Relaxed structures from a DFT study of the aqueous oxidation of the Si-Si bond of SiH(SiH3)(OH)-SiH3 (a cluster model of silicon) by H2SO5; 3 further explicit waters, its parts already together, multistep oxidation

They can include metastable forms and fragments. Learned potentials proposed many of the starting structures.

The reactants' complex (16 H, 9 O, 1 S and 3 Si atoms, singlet), relaxed in B3LYP-D4 in a continuum of water:
29
pbc="F F F"
O 1.477 1.034 1.2
Si 2.427 -0.165 0.507
Si 2.497 -2.084 1.869
Si 1.692 -0.691 -1.675
O -1.94 -1.684 -0.455
O -0.984 -1.102 0.447
S -1.729 -0.626 1.851
O -0.558 -0.14 2.564
O -2.671 0.423 1.462
O -2.361 -1.791 2.418
O -2.166 0.27 -2.345
O 0.244 2.956 -0.25
O -2.101 2.105 -0.492
H 0.755 2.277 0.264
H 3.789 0.426 0.414
H 1.223 -2.842 1.802
H 3.594 -2.967 1.386
H 2.767 -1.725 3.287
H 2.865 -0.848 -2.579
H 0.915 -1.955 -1.713
H 0.839 0.405 -2.208
H -2.027 -0.977 -1.152
H -2.308 1.54 0.311
H -2.97 0.236 -2.891
H -1.422 0.284 -2.97
H 0.673 2.999 -1.12
H 0.718 0.713 1.741
H -2.128 1.467 -1.275
H -1.111 2.461 -0.398

The products' complex (16 H, 9 O, 1 S and 3 Si atoms, singlet), relaxed in B3LYP-D4 in a continuum of water:
29
pbc="F F F"
O -0.763 -0.801 1.514
Si -1.706 -1.132 0.196
Si -3.125 0.656 -0.349
Si -0.081 -2.718 -1.922
O -0.712 -1.402 -1.115
O -0.563 1.827 1.893
S 0.453 2.8 1.484
O 0.279 3.017 -0.084
O 0.253 4.12 2.039
O 1.817 2.281 1.682
O 2.706 0.256 0.281
O 1.769 -1.825 1.345
O 0.91 0.838 -1.518
H -0.595 0.158 1.707
H -2.393 -2.412 0.486
H -3.824 1.159 0.861
H -4.14 0.177 -1.325
H -2.351 1.759 -0.969
H 1.343 -2.432 -2.201
H -0.219 -3.921 -1.069
H -0.821 -2.904 -3.19
H 0.269 0.092 -1.501
H 2.435 1.018 0.887
H 2.367 -0.625 0.739
H 2.13 0.393 -0.538
H 2.162 -2.037 2.206
H 0.839 -1.544 1.528
H 0.461 2.183 -0.614
H 1.102 1.02 -2.452

An intermediate (16 H, 9 O, 1 S and 3 Si atoms, singlet), relaxed in B3LYP-D4 in a continuum of water:
29
pbc="F F F"
O -2.702 -1.012 1.666
Si -0.903 -0.554 0.139
Si 0.427 -0.986 2.022
Si -2.063 1.484 0.022
O 0.29 -0.115 -1.101
O 1.196 -1.241 -1.31
S 1.171 -1.7 -2.907
O 2.113 -2.795 -2.837
O -0.194 -2.045 -3.229
O 1.651 -0.531 -3.65
O -2.769 0.196 4.099
O 3.444 1.115 -2.728
O 2.172 1.806 -0.751
H -2.849 -1.959 1.813
H -1.537 -1.736 -0.479
H 0.071 -0.048 3.12
H 1.87 -0.803 1.713
H 0.221 -2.375 2.512
H -1.301 2.493 -0.761
H -2.279 2.016 1.392
H -3.383 1.281 -0.628
H -2.742 -0.588 2.562
H 3.562 1.857 -3.349
H -3.381 0.949 4.114
H -1.894 0.59 4.253
H 2.807 0.454 -3.155
H 2.926 1.475 -1.828
H 1.424 1.154 -0.786
H 2.651 1.618 0.073

The products' complex (16 H, 9 O, 1 S and 3 Si atoms, singlet), relaxed in B3LYP-D4 in a continuum of water:
29
pbc="F F F"
O 0.815 -1.844 -0.881
Si 0.672 -0.112 -0.616
Si -0.28 0.623 -2.621
Si -1.874 -0.205 1.146
O -0.271 -0.035 0.734
O 0.778 2.388 -0.508
S -0.086 3.383 0.151
O -1.419 2.865 0.427
O 0.604 3.682 1.56
O -0.07 4.675 -0.514
O 2.208 -3.269 0.679
O -1.182 -3.177 -1.691
O 1.119 1.402 2.765
H 0.003 -2.396 -1.217
H 2.072 0.165 -0.277
H -1.435 1.512 -2.362
H 0.758 1.344 -3.398
H -0.744 -0.54 -3.426
H -2.11 -1.632 1.476
H -2.738 0.176 0.008
H -2.136 0.625 2.338
H 0.682 0.739 2.192
H 2.066 -3.022 1.608
H 1.39 -2.424 -0.239
H 3.16 -3.146 0.527
H -1.543 -2.783 -2.503
H -1.907 -3.134 -1.046
H 0.681 1.319 3.627
H 0.785 2.821 2.06

The reactants' complex (16 H, 9 O, 1 S and 3 Si atoms, singlet), relaxed in B3LYP-D4 in a continuum of water:
29
pbc="F F F"
O -0.032 -1.607 1.484
Si 0.874 -2.094 0.084
Si 2.671 -0.592 -0.156
Si -0.584 -2.262 -1.755
O -0.219 0.55 -0.622
O -1.409 1.088 -0.022
S -1.023 1.857 1.393
O -2.339 2.269 1.818
O -0.1 2.926 1.058
O -0.402 0.824 2.227
O -0.848 -3.134 3.244
O -0.208 4.47 -1.287
O 0.093 2.135 -2.646
H -0.377 -2.286 2.236
H 1.339 -3.433 0.527
H 3.954 -1.343 -0.164
H 2.672 0.356 0.986
H 2.55 0.157 -1.43
H -0.116 -1.408 -2.874
H -0.633 -3.67 -2.237
H -1.951 -1.86 -1.343
H -0.093 1.159 -1.43
H -0.188 -0.641 1.754
H -1.515 -3.755 2.903
H -0.136 -3.69 3.605
H -1.072 4.898 -1.386
H -0.24 4.034 -0.409
H -0.053 3.037 -2.257
H -0.614 2.016 -3.299
